First-principles data

| Compound | Symmetry | Case | Theory | Remark | Result |
|---|---|---|---|---|---|
| gaseous SiF2I2 | - | name: difluorodiiodosilane | binary-encounter-Bethe (BEB) theory on Hartree-Fock orbitals with an ωB97M-V threshold | not checked against measurements | σ_max (total electron-impact ionization) 13.2 Å²; electron energy at which the ionization cross section peaks 67 eV |
| hexagonal IrSb | No. 194 | r2SCAN structure | PBEsol + Boltzmann transport with a constant relaxation time | the same calculation in r2SCAN missed its lab check on Hall coefficients for a constant mean free path; the lattice has imaginary phonons at 295 K in one or more functionals; a component's sign depends on the scattering that is assumed | ordinary Hall coefficient for B ∥ a and ωcτ ≪ 1 at 295 K (RH < 0 for electrons) 0.328 ×10⁻¹⁰ m³/C; ordinary Hall coefficient R0 in the low-field limit (T = 295 K, H ∥ c, negative for electrons) 1.89 ×10⁻¹⁰ m³/C; directional mean of the ordinary Hall coefficient for ωcτ ≪ 1 at 295 K (RH < 0 for electrons) 0.847 ×10⁻¹⁰ m³/C |
| O interstitial at the asymmetric 86° (8 -9 1 5)/(4 -3 -1 -15) grain boundary in hcp Ru | - | site ranked 3 of 143 from the most stable by a learned potential, 0.97 solute atoms per nm² | LAK + Landauer transport | the same calculation in r2SCAN missed its lab check on pure metals' clean boundaries | segregation-induced change in GB specific resistance 0.015 fΩ m²; area-specific resistance 0.837 fΩ m²; mean reflection coefficient for electrons arriving from the (8 -9 1 5) grain 55.0 %; mean reflection coefficient for electrons arriving from the (4 -3 -1 -15) grain 60.8 %; Landauer conductance per unit area 0.6922 ×10¹⁵ S/m² |
| rutile-type TiO2 with 1 substitutional Be on the Ti sublattice and 1 vacancy on the O sublattice per 12-formula-unit cell | - | lowest arrangement found, stress-free, space group P1, the ideal rutile cell's axes a ≤ b, single domain at 0 K and fixed strain | r²SCAN+rVV10 with PBEsol's Born charges and ε∞ | this method missed its lab check; the cell is polar, so this may be a frozen ferroelectric's response; undoped rutile TiO2 comes out much too soft | lowest principal static dielectric constant 77.0; intermediate principal static dielectric constant 87.8; maximum principal static relative permittivity 201 |
| Si–O bond-breaking step in the wet etching of SiO2 (modeled by the SiF3-OSiH3 cluster) by aqueous HF with H3PO4 | - | 3 further explicit waters, etchant at 1 mol/L, its parts already together, associative path | ωB97M-V/C-PCM//B3LYP-D4 | this method missed its lab check; the change with temperature is unreliable | log10 of the pseudo-first-order Eyring rate constant per bond in s⁻¹ at 80 °C and 1 mol/L preassociated etchant 3.9; log10 of the pseudo-first-order Eyring rate constant per bond in s⁻¹ at 160 °C and 1 mol/L preassociated etchant 3.8 |
| wurtzite gallium nitride | - | antimony dopant on a gallium site (Sb_Ga) | r2SCAN | - | net atomic charge of Sb from Bader analysis, defect charge state +2 2.40 e; net atomic charge of Sb from Bader analysis, defect charge state +1 1.96 e; net atomic charge of Sb from Bader analysis, defect charge state 0 1.55 e |
| reaction [Cu(H2O)4]⁺ + C2H3O2⁻ ⇌ [Cu(C2H3O2)(H2O)] + 3 H2O in aqueous solution | - | ligand, in any protonation state: acetate | DLPNO-CCSD(T)/CBS//B3LYP-D4 plus ωB97M-V/SMD solvation with no outer waters | the same calculation in ωB97M-V/SMD missed its lab check; the method's mean absolute error on like measurements is 9.5 log units | log10 of the stability constant at 25 °C 11.8 |
| orthorhombic ordered Hf0.5Zr0.5O2 | No. 65 | silicon dopant on a zirconium site (Si_Zr) | DD-RSH-CAM | - | zero-phonon transition energy for electron capture by the q = +1 defect 4.65 eV; structural relaxation energy after a defect of charge +1 captures an electron 1.62 eV; mean phonon energy Eph for capture of an electron by the +1 charge state 55 meV; lower bound on the HR factor for electron capture at charge +1 29.7; classical electron capture barrier for charge state +1 1.43 eV; emission peak energy for radiative electron capture in charge state +1 3.04 eV |
| a-InGaZnO (In:Ga:Zn = 1:1:2) | - | Zn atom (bonded to 4 O; 2.65 Å from the defect) at interstitial H (charge -1; as a hydroxyl; nearest metals Zn at 2.5 Å, Zn at 2.5 Å, Zn at 2.6 Å, Ga at 2.7 Å and In at 2.8 Å) | r2SCAN | such values missed their lab check; a learned potential made the glass; metals trap two of the electrons, and in HSE06 such forms are almost never as stable as charge +1; includes a lasting rearrangement of the glass; the sign means little, as η is near 1 | ⁶⁷Zn quadrupole coupling C_Q (eQV_zz/h) 8.3 MHz; EFG tensor asymmetry 0.92 |
| Ir(111) (clean surface) | - | Cl atom (in Cl2Si; bonded to Si, and to Ir of the surface) of reacted SiH2Cl2 (split into Cl2Si (on Ir) and 2 × H (on Ir)), coverage 0.98 per nm² | PBEsol ΔSCF on r²SCAN+rVV10 geometries | not checked against measurements; other products may be lower | Cl 2p3/2 XPS chemical shift referenced to Cl bonded to Si in the free SiH2Cl2 molecule after addition of the adsorbate-free surface's work function -1.96 eV |
| Cu substituting for one W atom at a depth of 1.2 Å in Si-terminated tetragonal WSi2(112) | - | - | BEEF-vdW on rescaled rev-vdW-DF2 geometries | the same calculation in rev-vdW-DF2 missed its lab check on pure metals | formation energy of substitutional Cu on the W site (referenced to the elemental solids) 1.94 eV; energy of segregation from the corresponding site 5.1 Å deep to this site (negative if favorable) -0.49 eV |
| low-density amorphous InGaZnO4 (5.24 g/cm³) | - | Ga atom (neighbours O at 1.81, 1.81, 1.85 and 1.94 Å; nearest metal Zn at 3.02 Å; 2.34 Å from the defect) at interstitial H (charge +1; as a hydroxyl; nearest metals Ga at 2.3 Å, Zn at 2.6 Å, In at 2.6 Å, Zn at 3.1 Å and Zn at 3.4 Å) | r2SCAN | not checked against measurements; a learned potential made the glass; without the cell's charged background, about 0.2 eV higher per unit of positive charge; with the core hole its sign may differ | initial-state contribution to the Ga 1s binding energy shift from the average over Ga atoms in the defect-free film -0.05 eV; ΔEB(Ga 1s, initial state) with respect to the same site in the defect-free cell 0.75 eV |